Computed values

Q: What does LAK on r2SCAN geometries give for an In atom (neighbours O at 2.08, 2.11, 2.12, 2.12 and 2.15 Å; nearest metal Zn at 3.05 Å; 4.89 Å from the defect) at an O vacancy holding one H (charge 0; as H on metal; the missing O was bonded to 1 In, 1 Ga and 1 Zn; nearest metals Ga at 1.7 Å, Zn at 2.2 Å, In at 2.6 Å, Zn at 3.1 Å and Zn at 3.5 Å) in amorphous InGaZnO4 of low density (5.53 g/cm³) (remark: not checked against measurements; a learned potential made the glass; the isotropic part lacks core polarization; this form is never the stable one in HSE06)?
A: The isotropic part of the ¹¹⁵In hyperfine tensor is 19.9 MHz, the principal ¹¹⁵In hyperfine coupling constant of least magnitude is 18.7 MHz, the second-strongest principal hyperfine coupling to the indium-115 nucleus is 19.4 MHz and the principal hyperfine parameter Aii of ¹¹⁵In (largest in magnitude) is 21.8 MHz.

Task: estimate the RPBE//r2SCAN+rVV10 result for the reaction Si-H* + Ta(NtBu)(NEt2)3 → Si-Ta(NtBu)(NEt2)2* + HNEt2 (ligand exchange on a hydrogen-ended surface) on Si(100)-(2×1), with one H on each dimer atom (1.18 nm² cell) (remark: not checked against measurements).
Answer: largest energy rise from any state to any later state along the reaction coordinate, including product desorption 1.95 eV

Task: estimate the r2SCAN on HSE06 geometries result for Ta on Zr's site next to Y on Zr's site in monoclinic ZrO2 [P21/c] (charge +1, spin 1/2, about C1 symmetry, nucleus: O with 2 Zr at 2.17 to 2.19 Å and 1 Y at 2.36 Å, with the most spin) (remark: in a test radical the isotropic part was over 25% off the all-electron value).
Answer: a_iso(¹⁷O) -80.0 MHz and A_dip(¹⁷O) (A∥ = A_iso + 2A_dip) -103 MHz

Task: estimate the r2SCAN+rVV10 result for the etch step (*Ge)2(*GeH)Ge(SH) + H2O(g) → (*Ge)(*GeH)Ge(OH)(SH) + *GeH (H2O breaking the Ge-Ge back bond) on Ge(100)-(2×1), with one SH and one H on each dimer, and every SH on the same side of the row (at a site where one Ge atom starts bonded to S at 2.26, Ge at 2.45, Ge at 2.46, Ge at 2.50 Å, 1.28 nm² cell).
Answer: bond length of the newly formed Ge–O bond in the product state 1.80 Å and bond length of the newly formed Ge–H bond in the product state 1.53 Å

Task: estimate the harmonic transition-state theory on RPBE//rev-vdW-DF2 result for the reaction CH3OH* → CH3* + OH* on Mo(110) precovered with 1.1 PhMe per nm² (1.75 nm² cell).
Answer: decadic logarithm of the forward rate coefficient in s⁻¹ at 200 °C 4.2, decadic logarithm of the forward rate coefficient in s⁻¹ at 300 °C 5.9, decadic logarithm of the forward rate coefficient in s⁻¹ at 400 °C 7.0 and 300 °C reverse rate constant per site at unit coverages, log10(k/s⁻¹) -8.0

Q: What does PBEsol ΔSCF on r2SCAN geometries give for S_C–Oᵢ in 4H-carborundum [P6₃mc, no. 186] (4H polytype, charge 0, on the C site with 4 Si at 1.89 Å, atom: Si with 1 O at 1.74 Å, 3 C at 1.88 to 1.94 Å and 1 S at 2.27 Å, 1.7 Å from the defect) (remark: such values missed their lab check; the frozen core may make Si's shifts 10 to 20% too large)?
A: The Si 2p core-level shift relative to the same site in the perfect crystal is 0.32 eV and the Si 2p XPS chemical shift vs. the mean of all silicon sites in the defect-free crystal is 0.34 eV.

Q: What does harmonic transition-state theory on rev-vdW-DF2 give for the reaction Al(CH3CH(CH2)CH3)3Cl* → Al(CH3CH(CH2)CH3)2Cl* + CH3CH(CH2)CH3* on Al/Cu-terminated θ-CuAl2(101) (remark: this method missed its lab check on barriers)?
A: The decadic logarithm of the forward rate coefficient in s⁻¹ at 200 °C is 9.4, the decadic logarithm of the forward rate coefficient in s⁻¹ at 300 °C is 9.9, the decadic logarithm of the forward rate coefficient in s⁻¹ at 400 °C is 10.3 and the 300 °C reverse rate constant per site at unit coverages, log10(k/s⁻¹) is 2.1.

Task: estimate the hybrid DFT (HSE06) result for an interstitial O defect in the near-interface region of a SiO₂/4H-SiC(11̄00) stack (0.1 Å into the amorphous SiO2 from interface 2, bonded to 3 Si at charge +2, bonded to 2 Si at charge -2) (remark: one site in one model; includes a wider rearrangement of the stack; its rebonding leaves an atom further out short of a bond; the defect moves or rebonds away from this site; this method missed its lab check).
Answer: effective correlation energy U for defect charge q = 0 2.23 eV

Q: What does HSE06 ΔSCF on r2SCAN+rVV10 geometries give for an O atom (bonded to C, and to Al of the surface) of intact adsorbed acetylacetone (enol) on AlN(0001) with 3/4 ML of F (1 ML = one per top-layer Al atom) (coverage 1.00 per nm²) (remark: its lab check passed, but had no case like this; the slab has an unscreened polarization field; the slab's own field lowers the top's lines by roughly 0.55 eV against the substrate's; a bond of the surface opens)?
A: The O 1s binding energy (referenced to the vacuum level of the adsorbate-free surface, calibrated to one measured line) is 538.61 eV.

Q: What does r2SCAN ΔSCF on r2SCAN+rVV10 geometries give for an O atom (bonded to Ru) of intact adsorbed RuO4 on clean hexagonal La₂O₃(0001) (coverage 0.83 per nm²) (remark: its lab check passed, but had no case like this; a little less sure, as it converged slowly)?
A: The O 1s binding energy (referenced to the vacuum level of the adsorbate-free surface, calibrated to one measured line) is 534.75 eV.

Task: estimate the r2SCAN + harmonic transition-state theory result for a Si dangling bond (backed by three O) near the interface of SiO2 on Si(110) (4.3 Å into the amorphous SiO2 from interface 2, total charge 0, reaction: Si-H + HCl → Si-Cl + H2) (remark: one path at one site in one model; the reactants have a lower arrangement; only H's modes are counted; no tunnelling; not checked against measurements).
Answer: deuterium kinetic isotope effect (kH/kD) on the forward rate constant at 125 °C 2.5 and deuterium kinetic isotope effect (kH/kD) on the forward rate constant at 400 °C 2.0

Task: estimate the DFT (r2SCAN) result for an O atom (bonded to 3 Ga at 1.82 to 1.93 Å) (the higher in coupling of 2 such) in amorphous gallium-zinc oxide (5:1 Ga:Zn) (defect-free, quenched sample 3) (remark: such values missed their lab check; a learned potential made the glass).
Answer: oxygen-17 quadrupolar coupling C_Q 5.69 MHz and quadrupole asymmetry parameter η 0.05

Task: estimate the collision-limit rate theory on PBE0-D3(BJ)//ωB97X-D3(BJ) result for the gas-phase protolysis SnCl2 + CH3CH2OH → Sn(CH3CH2O)Cl + HCl (remark: the same calculation in ωB97M-V missed its lab check on rates; no saddle was found, and the real rate may be far lower).
Answer: upper bound on log10(k∞/cm³ molecule⁻¹ s⁻¹) at 100 °C -17.9, upper bound on log10(k∞/cm³ molecule⁻¹ s⁻¹) at 200 °C -16.3, upper bound on log10(k∞/cm³ molecule⁻¹ s⁻¹) at 300 °C -15.2 and upper bound on log10(k∞/cm³ molecule⁻¹ s⁻¹) at 400 °C -14.5

Q: What does PBEsol ΔSCF on r2SCAN+rVV10 geometries give for a surface O atom (bonded to 2 Sn, and to Ga of the adsorbate; 0.7 Å below the adsorbate-free surface's top heavy atom) beside the adsorbed product of the step O-GaEt2* + H2O → O-GaEt(OH)* + C2H6 (earlier: GaEt3 binds at O-H and loses Et as C2H6) on rutile SnO₂(110) bearing terminal and bridging OH at 4.7 and 4.7 nm⁻² respectively (coverage 0.78 per nm²) (remark: its lab check passed, but had no case like this; the product may have lower forms)?
A: The O 1s binding energy (referenced to the vacuum level of the adsorbate-free surface, calibrated to one measured line) is 536.12 eV and the oxygen 1s core-electron binding energy shift (ΔCEBE) from the same level in the substrate is 0.18 eV.

Task: estimate the PBEsol ΔSCF on r2SCAN+rVV10 geometries result for an I atom (in I3Ti; bonded to Ti, and to Co of the surface) of reacted TiI4 (split into I3Ti (on Co and Si) and I (on Co and Si)) on adsorbate-free CoSi₂(111) cut to expose an intact Si-Co-Si sandwich layer (coverage 0.91 per nm²) (remark: not checked against measurements; other products may be lower).
Answer: core-level I 3d5/2 binding-energy shift (relative to I bonded to Ti in gaseous titanium tetraiodide, after adding the adsorbate-free surface's work function) -1.27 eV

Q: What does DFT (r2SCAN) give for an O atom (bonded to 2 In and 1 Ga at 1.81 to 2.25 Å) in amorphous indium-gallium oxide (2:1 In:Ga) (defect-free, quenched sample 6) (remark: such values missed their lab check; a learned potential made the glass)?
A: The oxygen-17 quadrupolar coupling C_Q is -5.72 MHz and the quadrupole asymmetry parameter η is 0.82.

Q: What does HSE06 on r2SCAN geometries give for an O atom (bonded to 3 Ga and 1 Zn; to 2 Ga and 1 Zn without the defect; 3.80 Å from the defect) at an O vacancy holding two H (charge 0; as two H on metals; the missing O was bonded to 2 Ga and 1 Zn; nearest metals Ga at 2.0 Å, Zn at 2.0 Å, Ga at 2.3 Å, Ga at 3.2 Å and Ga at 3.2 Å) in amorphous gallium-zinc oxide (2:1 Ga:Zn) (remark: such values missed their lab check; a learned potential made the glass)?
A: The oxygen-17 quadrupolar coupling C_Q is 2.14 MHz.

Q: What does RPBE ΔSCF on r2SCAN+rVV10 geometries give for a surface N atom (bonded to 2 H and 3 Ti; donating 2 H bonds to N; 0.2 Å above the adsorbate-free surface's top heavy atom) beside intact adsorbed CO on TiN(111), with a full layer of NH in the places of the next N (coverage 1.08 per nm²) (remark: its lab check passed, but had no case like this; an idealized termination; a bond of the surface opens)?
A: The N 1s binding energy (referenced to the Fermi level, calibrated to one measured line) is 398.31 eV and the nitrogen 1s core-electron binding energy shift (ΔCEBE) from the same level in the substrate is 1.09 eV.

Q: What does DFT (r2SCAN) give for SiO2 [P41212] (α-cristobalite structure, in tension along [100], other stresses relaxed)?
A: The σ_true (tension, ε = 8.8%) is 5.84 GPa, the σ_true (tension, ε = 9.1%) is 6.33 GPa, the σ_true (tension, ε = 9.4%) is 6.86 GPa, the σ_true (tension, ε = 10%) is 7.88 GPa, the σ_true (tension, ε = 12.5%) is 11.9 GPa and the σ_true (tension, ε = 15%) is 16.0 GPa.

Q: What does r2SCAN on HSE06 geometries give for a Tc atom occupying a Hf lattice site in monoclinic hafnium(IV) oxide (charge -2, spin 1/2, about C1 symmetry, nucleus: O with 2 Hf at 1.98 to 2.08 Å and 1 Tc at 2.08 Å, 2.08 Å from the atom with the most spin) (remark: in a test radical the isotropic part was over 25% off the all-electron value)?
A: The a_iso(¹⁷O) is 1.11 MHz and the A_dip(¹⁷O) (A∥ = A_iso + 2A_dip) is -2.80 MHz.

Task: estimate the LC-ωPBE-D3(BJ)/SMD//B3LYP-D4 result for the aqueous cleavage of the In-P bond of In(OH)2(H2O)-PH2 (a cluster model of InP) by water (3 further explicit waters, in pure water, hydrolysis) (remark: this method missed its lab check; includes the metal's uptake of water; the metal may hold too few waters).
Answer: G_rel of the reactant complex (RC) at 25 °C, with the infinitely separated reactants set to zero -6.8 kJ mol⁻¹ and relative Gibbs energy of the post-reaction complex (25 °C, separated reactants as zero) 20.0 kJ mol⁻¹

Q: What does DFT (r2SCAN) give for vacancy-mediated migration of Pt in orthorhombic ZrSi₂ (zirconium disilicide) [Cmcm, no. 63] (on Zr's site, paired with a vacancy of Zr, axes c < a < b) (remark: not checked against measurements; the host rearranges differently round the pair and the lone vacancy)?
A: The solute–vacancy binding energy (positive = attractive) is 0.21 eV.

Q: What does RPBE//r2SCAN+rVV10 give for the etch step *OH + *OH → *O + H2O(g) (H2O forming from OH and a neighbouring OH; once the site has reacted with 2 HF) on clean bixbyite In₂O₃(111) surface (1.78 nm² cell) (remark: not checked against measurements; the initial surface may have a lower form; the product is barely a minimum)?
A: The ΔE to the adsorbed products, before desorption is 1.32 eV.

Task: estimate the DFT (r2SCAN) result for a Cᵢ center in orthorhombic TiSi₂ (titanium disilicide) [Cmcm, no. 63] (another low site, C next to 3 Si and 2 Ti, 1.77 Å from the nearest ideal Ti site).
Answer: minimum C-Si distance 1.88 Å and minimum C-Ti distance 2.00 Å